Calculated properties

When yttrium titanium tantalum oxide [P312] is calculated with r2SCAN, the enthalpy of formation is -3.46 eV per atom.
We ran HSE06+D3 on GaHF2 [P4/nmm] and found that its enthalpy of formation is -1.74 eV per atom.
We ran r2SCAN on KAlTiO4 [Pc] (non-spin-polarized) and found that its enthalpy of formation is -3.04 eV per atom.
When trisodium orthoborate [Imm2] is calculated with PBEsol, the enthalpy of formation is -1.97 eV per atom.